crystal  method  calculated smallest direct gap [eV]  calculated band gap in the presence of spin-orbit coupling [eV]
cubic KAlO2  HSE06  4.56  4.56